Calculated properties

## Al2IrSr (space group R-3m)
DFT-r2SCAN results
permittivity at 633 nm (ε1): -5.2
permittivity at 633 nm (ε2): 11

## Ag3Au4Pt (space group Immm)
DFT-r2SCAN results
electrons per atom (filled shells, Pt 5d): 9.2
band centre from the Fermi level (filled shells, Pt 5d): -2.34 eV
electrons per atom (filled shells, Ag 4d): 9.9
band centre from the Fermi level (filled shells, Ag 4d): -4.55 eV
electrons per atom (filled shells, Au 5d): 9.8
band centre from the Fermi level (filled shells, Au 5d): -4.28 eV

## AcCuRaTe3 (space group Cmcm)
r²SCAN+rVV10 results
volume: 35.8 Å³ per atom

## AlRu4Zr3 (space group R-3m)
DFT-r2SCAN results
absorption of a small sphere in water (400 to 700 nm): 8.3 μm²/μm³
absorption of a small sphere in water (700 to 1350 nm): 4.2 μm²/μm³

## BiO12Pa3Rb4 (space group Im-3m)
DFT-r2SCAN results
mean Bader basin volume (Rb): 22.2 Å³
mean Bader basin volume (Bi): 13.1 Å³
mean Bader basin volume (Pa): 15.5 Å³
mean Bader basin volume (O): 14.9 Å³

## NiSe3Ta (space group P2_1/m)
r²SCAN+rVV10 results
mean Bader basin volume (Ni): 13.0 Å³
mean Bader basin volume (Ta): 13.4 Å³
mean Bader basin volume (Se): 27.0 Å³

## FeHf3Ir2 (space group Cmmm)
DFT-r2SCAN results
site moments (Fe): 1.83 μB

## NiRh3Zn4 (space group P4/mmm)
DFT-r2SCAN results
states at the Fermi level per eV per atom of its element (Ni 3d): 0.55
states at the Fermi level per eV per atom of its element (Rh 4d): 0.65
states at the Fermi level per eV per atom of its element (Zn 3d): 0.018

## NiPd2Sb2 (space group Ibam)
DFT-r2SCAN results
volume: 17.8 Å³ per atom

## chalcopyrite zinc tin nitride
DFT-r2SCAN results
field gradient Vzz (N): -2.88 ×10²¹ V/m²
field gradient's asymmetry (N): 0.76
quadrupole coupling size (N): 1.42 MHz
highest NQR line (N): 1.34 MHz

## Ag4Se4Zr (space group I-42m)
r²SCAN+rVV10 results
electrons per atom (filled shells, Ag 4d): 9.8
band centre from the valence band top (filled shells, Ag 4d): -3.52 eV
electrons per atom (filled shells, Zr 4d): 3.0
electrons per atom (filled shells, Se 4p): 4.7
band centre from the valence band top (filled shells, Se 4p): -2.75 eV

## UIr3 (space group Pm-3m)
DFT-r2SCAN results
states at the Fermi level per eV per atom of its element (U 6d): 0.13
states at the Fermi level per eV per atom of its element (U 5f): 1.92
states at the Fermi level per eV per atom of its element (Ir 5d): 0.56